Computed values

Task: estimate the r²SCAN+rVV10 result for the reaction Hf(NMe2)4 → HfC8H24N4(H)* (in which the surface's O-H bond parts, with what it took from the surface in brackets; Hf(NMe2)4 = tetrakis(dimethylamido)hafnium) at a full inhibitor layer of 1-hexyne (bound by BuCCH + OH* → C6H9* + H2O; 5.0 per nm²) on OH-terminated amorphous HfO$_2$ (6.7 OH nm⁻²) (A = 1.19 nm² per cell) (remark: not checked against measurements; a higher saddle may lie on the way; an unconfirmed saddle; one patch of a glass that a learned potential made; the inhibitors move aside, over an unknown barrier).
Answer: transition-state energy (relative to the separated reactants) 1.92 eV and activation barrier (from the adsorbed state) 2.71 eV

Q: What does transition-state theory on rev-vdW-DF2//r²SCAN+rVV10 give for tricarbonyl(trimethylenemethane)ruthenium adsorbed on a full inhibitor layer of benzaldehyde (bound by benzaldehyde → benzaldehyde*; 2.2 per nm²), less one molecule per cell, on bare TiN(100) (1.78 nm² cell, gas at 10 Pa) (remark: not checked against measurements; with estimated vibrations)?
A: The log10 of the equilibrium fractional coverage by the intact molecule, ignoring reactions (250 °C) is -7.8.